DFT results

formula; space group; system; method; result
orthorhombic CsRbSiBrI5; Imm2, #44; +0.8% equibiaxial strain in (001); r²SCAN; "distance from rubidium to the furthest atom in its first coordination sphere 4.107 Å; relative change in the (001) interplanar spacing -0.849 %"
monoclinic rubidium dichromate; C2/c, #15; -1.5% strain applied along the [010] axis; LDA; "distance from rubidium to the furthest atom in its first coordination sphere 2.964 Å; ⟨ε⊥⟩ 0.168 %"